DFT results

At the GGA-PBE level, WCr₂MnB₄ in Imm2 shows a maximum on-site magnetic moment of 1.69 μB, a Js of 0.00 T, a magnitude of the spin polarisation of the Fermi-level density of states of 0.0 % and an E(lowest non-FM order) − E(FM) of -13 meV per magnetic atom.

According to GGA-PBE, LiUN2 in I41/amd has a maximum on-site magnetic moment of 0.83 μB, a Js of 0.22 T, a magnitude of the spin polarisation of the Fermi-level density of states of 100 % and an E(lowest non-FM order) − E(FM) of 44 meV per magnetic atom.

At the r2SCAN meta-GGA level, ThMnSiC in P4/nmm shows a maximum on-site magnetic moment of 3.06 μB, a Js of 0.00 T, a magnitude of the spin polarisation of the Fermi-level density of states of 0.0 % and an E(lowest non-FM order) − E(FM) of -72 meV per magnetic atom.

At the r2SCAN meta-GGA level, NpZn₂ in P6/mmm shows a maximum on-site magnetic moment of 3.75 μB, a Js of 0.00 T, a magnitude of the spin polarisation of the Fermi-level density of states of 0.0 % and an E(lowest non-FM order) − E(FM) of -9 meV per magnetic atom.